| Crystal | Symmetry | System | Method | Result |
|---|---|---|---|---|
| intermetallic Ti₃W₃Al₂(10-10) surface | R32 | 10.2 Å film | HSEsol | density of states within about 0.2 eV of the Fermi level 0.657 states/eV per atom |
| intermetallic TaPd₃ | Pmmn | - | DFT-PBEsol | density of states within about 0.2 eV of the Fermi level 0.521 states/eV per atom; shear modulus (Hill average) 82.64 GPa; Young's modulus (Hill average) 222.0 GPa; Poisson's ratio (Hill average) 0.343; longitudinal speed of sound in a polycrystal 4.995 km/s; transverse speed of sound in a polycrystal 2.439 km/s |